According to DFT (PBEsol), Na2SrSbH (P4/mmm) (remark: doubtful: the gap is so narrow that the bands may be inverted) has a mean electron effective mass of 0.33 electron masses.

At the SevenNet-0 (machine-learned potential) level, InGa3PAs3 (Amm2) shows a formation energy of -0.30 eV per atom.